Crystal  Case  Method  Remark  Result
a 2-atom Ir cluster on TiN(111), with a full layer of O in the places of the next N, and H on one O in three  lowest form found, unreacted with the surface  r2SCAN+rVV10  this method missed its lab check; rests on an intact structure that is metastable against reacting with the surface; an idealized termination  energy gain per atom on clustering of isolated adatoms (positive if clustering is favorable) 1.66 eV; detachment energy of one atom to an isolated adatom 3.32 eV; formation energy per atom relative to the bulk metal 4.55 eV; mean adsorption energy per atom relative to free atoms (positive = exothermic) 3.03 eV
Cu6 cluster adsorbed on Si(110) with 1 ML H (H to top Si atom ratio of 1:1)  lowest total energy among the structures sampled, no cluster-surface reaction  HSE06+D3(BJ)//r2SCAN+rVV10  the same calculation in r2SCAN+rVV10 missed its lab check; a larger cell may hold a lower, longer shape; rests on an intact structure that is metastable against reacting with the surface  energy gain per atom on clustering of isolated adatoms (positive if clustering is favorable) 0.84 eV; mean adsorption energy per atom relative to free atoms (positive = exothermic) 2.13 eV; energy required to break up into separate 4- and 2-atom clusters on the surface 1.47 eV